Calculated properties

| Crystal | Symmetry | Functional | Formation energy per atom [eV/atom] |
|---|---|---|---|
| Ga2Al3As5 | I-4m2 | r²SCAN | -0.6 |